Calculated properties

* Cmcm ScGe(111) on P63mc CdS(10-10): r2SCAN+rVV10 (remark: this method failed a lab check: work of separation) work of separation (WoS) 0.96 J/m^2